| Formula | Symmetry | Case | Functional | Remark | Result |
|---|---|---|---|---|---|
| atomic I adsorbed on Rh(111) precovered with 9.9 CO per nm² | - | 1.01 nm² cell | rev-vdW-DF2 | - | shortest I-Rh distance (adsorbate I, surface Rh) 2.69 Å |
| bare (110) face of RuAl | - | surface Ru atom (bonded to H, 6 Al and 4 Ru, and to C and Pt of the adsorbate; 0.3 Å above the adsorbate-free surface's top heavy atom) beside intact adsorbed Pt(MeCp)Me3, adsorption density 1.00 nm⁻² | r2SCAN ΔSCF on r2SCAN+rVV10 geometries | its lab check passed, but had no case like this; partly dissociated, with a bond stretched by over 18%; its calibration, in a metal, may not carry over; at best metastable, as a reacted form is lower | Ru 3d5/2 core-level binding energy relative to E$_{F}$ (calibrated against one experimental peak) 279.02 eV |
| the reaction cyclo[C(CH2CH3)CH2CH2CHCH]* → EtCpH* + H* on Ir(100) | - | EtCpH: 1-ethylcyclopentadiene | optB88-vdW//rev-vdW-DF2 | the same calculation in rev-vdW-DF2 missed its lab check | activation energy (E$_{a}$) relative to the adsorbed reactant state 0.16 eV |
| alpha-Al2O3 | R-3c | C on O's site next to C on O's site, charge 0, spin 1, about C1 symmetry, nucleus: Al with 5 O at 1.86 to 2.02 Å and 1 C at 2.05 Å, 2.95 Å from the atom with the most spin | DD-PBE0 on HSE06 geometries | the isotropic part lacks core polarization | isotropic ²⁷Al HFCC 93.6 MHz; ²⁷Al dipolar hyperfine coupling b (A$_{∥}$ = a$_{iso}$ + 2b) 6.48 MHz |
| beta-silicon nitride | - | Ag atom occupying a Si lattice site, charge state 0, total spin 3/2, point group approx. Cs | r2SCAN on HSE06 geometries | - | total silver spin population 0.70 electrons; total nitrogen spin population 2.23 electrons; total silicon spin population 0.07 electrons |
| amorphous In-Zn oxide (In:Zn = 2:1) | - | O atom (bonded to 3 In and 1 Zn; 3.48 Å from the defect) at interstitial H (charge -1; as a hydroxyl; nearest metals Zn at 2.4 Å, Zn at 2.6 Å, In at 2.7 Å, In at 2.8 Å and In at 2.8 Å) | r²SCAN | such values missed their lab check; a learned potential made the glass; it may ionize in a larger cell; metals trap two of the electrons, and in HSE06 such forms are almost never as stable as charge +1 | nuclear quadrupole coupling constant C_Q of ¹⁷O -1.38 MHz; quadrupolar asymmetry parameter η$_{Q}$ 0.58 |
| amorphous multicomponent oxide with In, Ga and Zn cations in a mole ratio of 2:1:3 | - | Zn atom (bonded to 4 O; 3.68 Å from the defect) at an O vacancy holding one H (charge -1; as H on metal; the missing O was bonded to 2 In and 2 Zn; nearest metals In at 2.2 Å, In at 2.3 Å, Zn at 2.4 Å, Ga at 2.9 Å and Zn at 3.0 Å) | r²SCAN | not checked against measurements; a learned potential made the glass; it may ionize in a larger cell; metals trap two of the electrons, and in HSE06 such forms are almost never as stable as charge +1; without the cell's charged background, about 0.2 eV higher per unit of positive charge; with the core hole its sign may differ | initial-state Zn 1s core-level binding energy shift relative to the Zn average in the defect-free film 0.14 eV; Zn 1s BE shift (initial state only, same atom, defective minus pristine) 0.22 eV |
| amorphous multicomponent oxide with In, Ga and Zn cations in a mole ratio of 2:1:2 | - | O atom (bonded to 2 In and 2 Zn; 3.26 Å from the defect) at an O vacancy holding one H (charge -1; as H on metal; the missing O was bonded to 2 In and 2 Zn; nearest metals In at 2.0 Å, Zn at 2.0 Å, In at 2.1 Å, Zn at 2.3 Å and Ga at 3.4 Å) | LAK on r2SCAN geometries | such values missed their lab check; a learned potential made the glass; it may ionize in a larger cell; metals trap two of the electrons, and in HSE06 such forms are almost never as stable as charge +1 | nuclear quadrupole coupling constant C_Q of ¹⁷O 0.90 MHz |